We ran r²SCAN on MgPtAu (No. 63) and found that its resistivity times mean free path along worst axis is 14.9 ×10⁻¹⁶ Ω m². When Pd8BiSe2 (No. 2) is calculated with r²SCAN, the resistivity times mean free path along worst axis is 24.2 ×10⁻¹⁶ Ω m². We ran r²SCAN on Zr2MoZn (P4/mmm) and found that its resistivity times mean free path along worst axis is 12.5 ×10⁻¹⁶ Ω m². We ran r²SCAN on Ca2RhZn3Ge4 (No. 115) and found that its resistivity times mean free path along worst axis is 23.7 ×10⁻¹⁶ Ω m². We ran r²SCAN on Mn6Co5Rh (No. 71) and found that its resistivity times mean free path along worst axis is 9.88 ×10⁻¹⁶ Ω m² and its spin polarisation of current is 68 %. When monoclinic CoSb2 (No. 14) is calculated with r²SCAN, the resistivity times mean free path along worst axis is 208 ×10⁻¹⁶ Ω m². We ran r²SCAN on Sc3Co2Ni (No. 123) and found that its resistivity times mean free path along worst axis is 16.5 ×10⁻¹⁶ Ω m² and its spin polarisation of current is 58 %. We ran r²SCAN on CaMg6Zr (No. 123) and found that its resistivity times mean free path along worst axis is 36.5 ×10⁻¹⁶ Ω m². We ran r²SCAN on Pd2CuGa (No. 139) and found that its resistivity times mean free path along worst axis is 14.1 ×10⁻¹⁶ Ω m². We ran r²SCAN on La5Pb3I (No. 193) and found that its resistivity times mean free path along worst axis is 91.2 ×10⁻¹⁶ Ω m² and its spin polarisation of current is 89 %. We ran r²SCAN on Ni4Rh3 (No. 139) and found that its resistivity times mean free path along worst axis is 10.2 ×10⁻¹⁶ Ω m² and its spin polarisation of current is 11 %. We ran r²SCAN on La3MgAl2O9 (No. 164) and found that its resistivity times mean free path along worst axis is 50.1 ×10⁻¹⁶ Ω m² and its spin polarisation of current is -99 %. When LaYFe2Si2 (No. 99) is calculated with r²SCAN, the resistivity times mean free path along worst axis is 36.8 ×10⁻¹⁶ Ω m². When CaPtCuGa2 (No. 129) is calculated with r²SCAN, the resistivity times mean free path along worst axis is 28.0 ×10⁻¹⁶ Ω m². We ran r²SCAN on Ir2AuSn4 (No. 166) and found that its resistivity times mean free path along worst axis is 26.8 ×10⁻¹⁶ Ω m². When PtTe5 (No. 12) is calculated with r2SCAN+rVV10, the resistivity times mean free path along worst axis is 51.3 ×10⁻¹⁶ Ω m². When Y8AuTe4Se3 (R-3m) is calculated with r2SCAN+rVV10, the resistivity times mean free path along worst axis is 35.5 ×10⁻¹⁶ Ω m². When Hf2CBi2 (No. 166) is calculated with r2SCAN+rVV10, the resistivity times mean free path along worst axis is 100 ×10⁻¹⁶ Ω m². When Ca5ScAg6 (No. 65) is calculated with r²SCAN, the resistivity times mean free path along worst axis is 14.8 ×10⁻¹⁶ Ω m². We ran r²SCAN on Y10Sn3As3 (No. 189) and found that its resistivity times mean free path along worst axis is 41.7 ×10⁻¹⁶ Ω m². When ordered MgIn4.5Ga0.5 (No. 123) is calculated with r²SCAN, the resistivity times mean free path along worst axis is 11.1 ×10⁻¹⁶ Ω m². We ran r²SCAN on Sr2Ag3In6 (No. 189) and found that its resistivity times mean free path along worst axis is 43.4 ×10⁻¹⁶ Ω m². We ran r²SCAN on Ba8Ag2In3 (No. 65) and found that its resistivity times mean free path along worst axis is 52.8 ×10⁻¹⁶ Ω m² and its spin polarisation of current is 13 %. When YBi2WO8 (Cmmm) is calculated with r²SCAN, the resistivity times mean free path along worst axis is 55.6 ×10⁻¹⁶ Ω m².